Within PBEsol, the band of the antisymmetric C-H stretch of CH3 bonded to C (2 modes per cell) at the reacting site after the step O-H* + Si(nPr)(OMe)3 → O-Si(nPr)(OMe)2* + MeOH on α-cristobalite SiO2(101) with 4.9 single silanols per nm² (1.6 nm² cell) (remark: the product may have lower forms) is found to have a mean internuclear distance r of the bonds taking part in the stretch of 1.104 Å.
Within PBEsol, the band of the Ge-H stretch of GeH bonded to two Ge (one mode per cell) at the reacting site after the step GeH3* → GeH* + H2(g) (at two bonded surface atoms (Ge-GeH3 and Ge-H)) on otherwise H-terminated Si(110) (1.3 nm² cell) (remark: the product may have lower forms) is found to have a mean internuclear distance r of the bonds taking part in the stretch of 1.598 Å.
The band of the symmetric N-H stretch of hydrogen-bonded NH2 bonded to Si (one mode per cell) at the reacting site before the step N-MoF5* + N2H4 → N-MoF4(NHNH2)* + HF (earlier: MoF6 binds at N-H and loses F as HF; one surface proton had also moved) on β-Si3N4(0001) covered with NH2 (6.0 nm⁻²) and NH (6.0 nm⁻²) (1.5 nm² cell) was studied in r2SCAN+rVV10, where its mean internuclear distance r of the bonds taking part in the stretch equals 1.013 Å, its interatomic force constant along the bond axis, from the Cartesian Hessian equals 41.2 eV/Å² and its H···N hydrogen bond distance equals 2.18 Å.